Calculated properties

H interstitial close to the Si(001)/HfSiO4 interface, 0.2 Å into the amorphous HfSiO4 from interface 1, the upper (001) face of Si against HfSiO4, bonded to 1 Hf + 1 Si at charge +1, bonded to 1 Si at charge -1 by HSE06 (remark: one site in one model; one charge is only metastable; includes a wider rearrangement of the stack; its rebonding leaves an atom further out short of a bond; not converged with the cell's size; this method missed its lab check; includes rebonding) -> defect level for the vertical transition from charge 0 to +1, measured from the silicon valence band edge 0.00 eV, E_relax after vertical transition (0 → +1) 2.06 eV, configuration coordinate displacement ΔQ for the +1/0 transition 16.3 amu^½ Å